Calculated properties

formula  space group  case  method  remark  result
gas-phase reaction Al(CH3)2Br → Al(CH2)Br + CH4  -  -  ωB97M-V//PBE0-D3(BJ)  not checked against measurements  ΔHr(T = 298 K) 293.6 kJ/mol
β-Si₃N₄  -  P-P pair (P(Si)–P(Si)), charge +1, spin 1/2, about C1 symmetry, nucleus: Si with 4 N at 1.72 to 1.76 Å, 3.02 Å from the atom with the most spin  DD-PBE0 on HSE06 geometries  this charge is never the stable one; the isotropic part lacks core polarization  isotropic hyperfine interaction with the ²⁹Si nucleus -22.5 MHz; anisotropic ²⁹Si hyperfine constant b (A∥ = a + 2b) -1.48 MHz
non-crystalline SiO₂ carrying 4.1 OH per nm² of surface  -  Cl atom (in ClHSi; bonded to Si) of the adsorbed product of the step O-H* + O-SiHCl2* → (O)2SiHCl* + HCl (earlier: SiHCl3 binds at O-H and loses Cl as HCl), areal coverage of 0.69 per square nanometer  r²SCAN+rVV10  one small patch, and a learned potential made the glass; the surface is metastable, as it has a lower form; the product may have lower forms  bond distance R(Cl–Si) 2.02 Å; z coordinate relative to the highest non-hydrogen atom of the slab without adsorbate 2.2 Å
GaAs  F4̄3m, #216  shear plane (111), shear direction [112̄], isotropic tension held at 2 GPa, remaining stresses relaxed, with the hydrostatically expanded crystal as the stress and strain reference  r2SCAN meta-GGA  -  lowest phonon frequency at 31.5% shear strain (small-supercell wavevectors, translational modes excluded, negative if imaginary) 1.76 THz